orthorhombic Mn-Ni compound Mn3Ni5 [Cmmm, #65], +2% uniaxial strain along [010], other dimensions held by DFT (PBEsol) -> net magnetic moment μ 1.65 Bohr magnetons per atom
orthorhombic La2FeGe4 (lanthanum iron germanide) [Amm2, #38] by DFT (PBEsol) -> net magnetic moment μ 0.24 Bohr magnetons per atom
tetragonal CaMnO2 (calcium manganese oxide) [P4/mmm, #123] by DFT (PBEsol) (remark: not the ground state) -> net magnetic moment μ 0.81 Bohr magnetons per atom
trigonal Pt-Ni-Cu compound PtNi3Cu2 [P-3m1, #164] by r2SCAN meta-GGA -> net magnetic moment μ 0.39 Bohr magnetons per atom